Computed values

| Formula | Symmetry | Case | Functional | Remark | Result |
|---|---|---|---|---|---|
| amorphous SiO2 with 4.1 OH per nm² | - | reaction [C4H9O3P]H* + HfCl4 → [C4H9O3P]HfCl3* + HCl at a full inhibitor layer of butylphosphonic acid (bound by BuPO3H2 + OH* → PC4H10O3* + H2O; 3.4 per nm²), 1.45 nm² cell, gas at 10 Pa | transition-state theory on optB88-vdW//r2SCAN+rVV10 | not checked against measurements; a chelated product may be lower; an unconfirmed saddle; one patch of a glass that a learned potential made; the separated products may be too high; the slab has a lower form; with estimated vibrations | common logarithm of the net per-site reaction rate in s⁻¹ at 150 °C, competition from other reactions ignored 2.7; common logarithm of the net per-site reaction rate in s⁻¹ at 250 °C, competition from other reactions ignored 4.1; common logarithm of the net per-site reaction rate in s⁻¹ at 350 °C, competition from other reactions ignored 4.1 |
| Si3N4 on (001) silicon | - | Si atom (bonded to 1 H at 1.46 Å and 3 N at 1.68 to 1.72 Å; 1.9 Å into the amorphous Si3N4 from the interface) in a stack | HSE06 | one small model of the interface | ground-state IAO charge of Si 1.30 e |
| layered hexagonal (held flat) Al0.83Sc0.17N with compensating vacancies on 4.17% of the cation sites and compensating vacancies on 4.17% of the N sites | - | stress-free, one quasi-random Al38Sc8N46 cell | r2SCAN+rVV10 | - | lattice parameter a 3.364 Å; c-axis lattice parameter 4.222 Å |
| N occupying the oxygen site in underdense a-InGaZnO4 (ρ = 5.24 g cm⁻³) | - | Fermi level at the CB minimum, reservoirs ½N2 and ½O2 | DD-PBE0 | a learned potential made the glass; not checked against measurements, and a related check on crystals missed; a single hole may be bound too weakly | formation energy spread (1σ) over sites at charge 0 0.17 eV |
| β-Si3N4(0001) surface with 6.0 NH2 and 6.0 NH groups per nm² | - | I atom (bonded to Hf; accepting 2 H bonds from N; one of 4 alike) of intact adsorbed HfI4, areal coverage of 0.67 per square nanometer | PBEsol ΔSCF on r2SCAN+rVV10 geometries | not checked against measurements | E_B(I 3d5/2) − E_B(I 3d5/2, I bonded to Hf in HfI4 gas) -2.84 eV |
| gaseous MoCl5(SMe) | - | name: pentachloro(methanethiolato)molybdenum | ωB97X-D3(BJ) | - | maximum Cl–Mo–S valence angle 157 deg |
| amorphous In-Ga-Zn-O (In:Ga:Zn = 4:2:3) | - | O atom (bonded to 2 In and 2 Zn; 3.50 Å from the defect) at an O vacancy (charge +2; the missing O was bonded to 2 In and 1 Zn; nearest metals Zn at 2.0 Å, In at 2.4 Å, In at 2.6 Å, In at 3.1 Å and Zn at 3.1 Å) | LAK on r2SCAN geometries | such values missed their lab check; a learned potential made the glass | ¹⁷O QCC (C_Q) 2.13 MHz |
| dissociation of adsorbed CH into C* and H* on Cu(111) | - | - | optB88-vdW//rev-vdW-DF2 | the same calculation in rev-vdW-DF2 missed its lab check | E_a from the adsorbed reactant 1.94 eV |
| titanium nitride | Fm-3m | isolated 1.91 nm thick (100) slab, number of atomic layers N = 9 | r2SCAN | not checked against measurements | excess energy with respect to bulk at 0 K 0.092 eV per atom; excess energy normalized by the nominal surface area at 0 K 1.47 J/m2 |
| zinc-blende gallium arsenide | - | Hf_Ga center, net charge +1 e | HSE06 | from a small supercell, whose images affect the defect strongly | shortest Hf–As distance around Hf (×4) 2.57 Å; Hf–As stretching force constant for the 4 nearest As neighbors 8.8 eV/Å² |
| isolated neutral Ag–Cd atom pair | - | lowest electronic state found, interaction energy divided by the bare nuclear Coulomb repulsion | scalar-relativistic r2SCAN | not checked against measurements | screening function Φ(R = 0.8 Å) 0.0154; screening function Φ(R = 0.9 Å) 0.0108; screening function Φ(R = 1 Å) 0.00778; screening function Φ(R = 1.1 Å) 0.00559; screening function Φ(R = 1.2 Å) 0.00405; screening function Φ(R = 1.3 Å) 0.00290 |
| bare RuAl(110) | - | surface Al atom (bonded to 6 Ru and 3 Al, and to 2 C and Cr of the adsorbate; 0.1 Å below the adsorbate-free surface's top heavy atom) beside reacted Cr(CO)6 (split into C5CrO5 (on Al and Ru) and CO (on Al and Ru)), coverage 1.00 per nm² | r2SCAN ΔSCF on r2SCAN+rVV10 geometries | its lab check passed, but had no case like this; other products may be lower | E_B(Al 2p3/2) − E_B(substrate Al 2p3/2) 0.68 eV; ΔBE_initial(Al 2p3/2) vs. substrate peak 0.69 eV; ΔBE_final(Al 2p3/2) vs. substrate peak -0.01 eV |
| NiCp(NO) adsorbed on Ni(111) | - | - | RPBE//rev-vdW-DF2 | the same calculation in rev-vdW-DF2 missed its lab check | adsorption energy (negative values indicate binding) -0.56 eV; E_f [Ni(s)/CH4(g)/NH3(g)/H2O(g)/H2(g) references] 9.04 eV |
| the gas-phase ion-pair formation e⁻ + PtMe3(OH) → PtMe3⁺ + OH⁻ + e⁻ | - | - | B2GP-PLYP-D3(BJ)//ωB97X-D3(BJ) | not checked against measurements | thermochemical threshold E_th(0 K) 7.83 eV |
| reaction Cu(hfac)2* → Cu(hfac)* + hfac* on Al-terminated θ-CuAl2(001) precovered with 15.9 Al per nm² | - | 1.83 nm² cell, hfac: hexafluoroacetylacetonate | optB88-vdW//rev-vdW-DF2 | the same calculation in rev-vdW-DF2 missed its lab check on clean surfaces' barriers | transition-state energy referenced to the vapor-phase reactant -4.94 eV |
| nickel monosilicide | Pnma | B bound to the Si vacancy, B adjacent to 6 Ni and 2 Si, including the cost of creating the vacancy, alpha-rhombohedral boron as B source, elemental reservoir for the removed Si | r2SCAN+rVV10 on rescaled r2SCAN geometries | not checked against measurements | solution energy E_sol excluding zero-point energy 1.39 eV |
| the gas-phase protolysis TaF5 + HCl → TaClF4 + HF | - | - | ωB97X-D3(BJ) | - | S(products) − S(reactants) at 298 K and 1 bar 5.7 J/(mol K); zero-point energy correction to the reaction enthalpy 4.3 kJ mol⁻¹ |
| silicon vacancy (V_Si) near the interface of SiO2 with (110)-oriented Si0.75Ge0.25 coherently strained to silicon | - | 4.5 Å into the Si0.75Ge0.25 from interface 2, at a site bonded to 1 Ge + 3 Si, Fermi level at the VBM of Si0.75Ge0.25, against Si | HISS | one site in one model; a broken-symmetry spin state; not checked against measurements | formation energy, charge state 0 3.96 eV |
| isolated neutral Al–Tl atom pair | - | lowest-energy state found, μ > 0 for Tl(δ+) polarity | scalar-relativistic r2SCAN | - | dipole moment at a separation of 2 Å 0.31 D; dipole moment at a separation of 2.2 Å 0.34 D; dipole moment at a separation of 2.4 Å 0.42 D |
| (Zn, Ti)-codoped GaN in the rocksalt structure (16.7% and 16.7% of cation sites, respectively) | - | fully relaxed, single Ga32Zn8Ti8N48 SQS | r2SCAN+rVV10 | - | effective number of nearest neighbors of N 5.8; d_mean(N), bond length 2.110 Å |
| Ga-Zn-O in the amorphous phase (Ga:Zn at. ratio 5:1) | - | O atom (bonded to 2 Ga and 1 Zn at 1.86 to 1.99 Å), defect-free quenched configuration #2 | r2SCAN with semicore states | such values missed their lab check; a learned potential made the glass | ¹⁷O QCC (C_Q) 5.54 MHz |
| tungsten | Im-3m | isolated 0.73 nm thick (111) slab, d = 8 ML, current parallel to [10-1], T = 300 K | r2SCAN | not checked against measurements; magnetic here, unlike the bulk, perhaps spuriously; functionals differ widely on its moments | ballistic-limit G/W 5.02 G₀/nm; ballistic electrical conductance divided by cross-section area 0.531 ×10¹⁵ S/m²; conductance per unit cross section relative to bulk in the ballistic limit 0.671; fraction of bulk conductivity at the same constant scattering time 0.246; percentage of ballistic conductance carried by majority-spin electrons 51 % |
| gas-phase reaction MoCpH(CO)3 → MoH(CO)3 + Cp | - | - | a collision-limit estimate on PBE0-D3(BJ) | not checked against measurements | upper-limit estimate of log10(k_∞ / s⁻¹) at T = 200 °C -32.4; upper-limit estimate of log10(k_∞ / s⁻¹) at T = 300 °C -23.1; upper-limit estimate of log10(k_∞ / s⁻¹) at T = 400 °C -16.6 |
| all-amorphous SiO2-on-InGaZnO4 stack | - | Zn atom (bonded to 4 O at 1.94 to 2.00 Å; 4.1 Å from the defect's centre; 3.1 Å into the amorphous InGaZnO4 from the interface) at a Ga vacancy with added H (charge -2; 2.9 Å into the amorphous InGaZnO4 from the interface) in a stack | HSE06 | one small model of the interface; includes a wider rearrangement of the stack | ground-state IAO charge of Zn 1.52 e |